- NbWSe4 [Pmn21], sheet, 1 layer: PBE+D3(BJ) mean NN distance 2.576 angstrom, thickness between the outermost atoms 3.825 angstrom, lattice constant a 3.207 angstrom, b 6.043 angstrom
- bismuth antimonide [No. 160], (11-20) face, 13.3 Å film: GGA-PBEsol mean NN distance 2.983 angstrom, film thickness (nucleus to nucleus) 11.53 angstrom, minimum atomic pair distance r_min 2.975 angstrom
- Sn2SSe [R-3m], (11-20) surface, 4.2 Å film: GGA-PBE mean NN distance 2.681 angstrom, film thickness (nucleus to nucleus) 2.088 angstrom, minimum atomic pair distance r_min 2.646 angstrom
- TaW [No. 65], (010) face, 11.4 Å film: GGA-PBEsol mean NN distance 2.734 angstrom, film thickness (nucleus to nucleus) 9.184 angstrom, minimum atomic pair distance r_min 2.684 angstrom
- TiSnS4 [P2/m], sheet, 1 layer: PBE+D3(BJ) mean NN distance 2.473 angstrom, thickness between the outermost atoms 2.921 angstrom, lattice constant a 3.518 angstrom, b 6.230 angstrom
- ordered Hf0.5Ti0.5O2 [No. 14], (001) face, 10.4 Å film: GGA-PBE mean NN distance 1.906 angstrom, film thickness (nucleus to nucleus) 9.358 angstrom, minimum atomic pair distance r_min 1.816 angstrom
- GaAlPAs [P3m1], (11-20) surface, 7.9 Å film: r2SCAN meta-GGA mean NN distance 2.358 angstrom, film thickness (nucleus to nucleus) 6.462 angstrom, minimum atomic pair distance r_min 2.291 angstrom
- B2 TiZn, (110) face, 6.6 Å film: GGA-PBEsol mean NN distance 2.658 angstrom, film thickness (nucleus to nucleus) 4.495 angstrom, minimum atomic pair distance r_min 2.630 angstrom